Calculated properties

With RPBE//r²SCAN+rVV10, we obtain for the removal of one surface atom as Ni(g) on initially bare NiSi(010), in the setting Pnma, whose b is the shortest axis, after adsorbing 14.2 N per nm² (1.13 nm² cell) (remark: not checked against measurements; a rebuilt layer, which a real surface needn't reach; an upper bound; the starting surface has a lower form) a removal energy (at the easiest site found, with any ligands taken from the surface) of 4.15 eV.